Calculated properties

We ran r2SCAN with HSE06 band edges on Mo on Al's site in Ga7AlAs8 [F-43m] (an ordered alloy) (remark: a charge may not be stable) and found that its zero phonon line (hole capture at charge 0) is 1.02 eV, its relaxation energy (hole capture at charge 0) is 0.14 eV, its mean phonon energy (hole capture at charge 0) is 22 meV, its lower bound on the Huang Rhys factor (hole capture at charge 0) is 6.2, its classical barrier to nonradiative capture (hole capture at charge 0) is 1.41 eV and its emission width at 300 K (hole capture at charge 0) is 0.21 eV. When Ti on Zn's site in zinc-blende ZnS [F-43m] is calculated with DD-RSH-CAM (remark: this method missed its lab check on levels), the zero phonon line (hole capture at charge 0) is 2.23 eV, the relaxation energy (hole capture at charge 0) is 0.40 eV, the mean phonon energy (hole capture at charge 0) is 39 meV, the lower bound on the Huang Rhys factor (hole capture at charge 0) is 10.3, the classical barrier to nonradiative capture (hole capture at charge 0) is 2.08 eV and the emission peak if radiative (hole capture at charge 0) is 1.83 eV. When indium-site platinum in Al3As4In [P-43m, no. 215] (atomically ordered alloy) is calculated with DD-RSH-CAM, the zero phonon line (hole capture at charge -1) is 1.15 eV, the relaxation energy (hole capture at charge -1) is 0.26 eV, the mean phonon energy (hole capture at charge -1) is 25 meV, the lower bound on the Huang Rhys factor (hole capture at charge -1) is 10.5, the classical barrier to nonradiative capture (hole capture at charge -1) is 0.74 eV and the emission peak if radiative (hole capture at charge -1) is 0.88 eV. We ran r2SCAN+rVV10 with HSE06 band edges on lead-site iron in rock salt lead selenide [Fm-3m, no. 225] (remark: this method missed its lab check on levels) and found that its zero phonon line (electron capture at charge +1) is 0.53 eV, its relaxation energy (electron capture at charge +1) is 0.22 eV, its mean phonon energy (electron capture at charge +1) is 16 meV, its lower bound on the Huang Rhys factor (electron capture at charge +1) is 14.1, its classical barrier to nonradiative capture (electron capture at charge +1) is 0.11 eV and its emission width at 300 K (electron capture at charge +1) is 0.25 eV. We ran r2SCAN with HSE06 band edges on titanium-site iridium in cubic perovskite strontium titanate (remark: a charge may not be stable) and found that its zero phonon line (electron capture at charge +2) is 1.70 eV, its relaxation energy (electron capture at charge +2) is 0.67 eV, its mean phonon energy (electron capture at charge +2) is 78 meV, its lower bound on the Huang Rhys factor (electron capture at charge +2) is 8.5, its classical barrier to nonradiative capture (electron capture at charge +2) is 0.41 eV and its emission width at 300 K (electron capture at charge +2) is 0.56 eV.